- a free-standing (11-20) film of 10 cation layers cut from wurtzite (P63mc) GaN, with 1 H2O taken up on each face per 29 Å² cell: one-shot HSE06 on r2SCAN+rVV10 orbitals and geometries (remark: this method missed its lab check; sensitive to the arrangement of H; the k-mesh can miss a band edge) IE from the bulk valence band edge (two-face mean) 7.48 eV
- interstitial H in amorphous InGaZnO₄ (cooling rate of 3 × 10¹² K/s), sample average: DD-PBE0 (remark: a learned potential made the glass; not checked against measurements) charge transition level ε(+1/-1) below the CBM using the lowest-energy site of each charge state (-1 state restricted to the hydride) -0.48 eV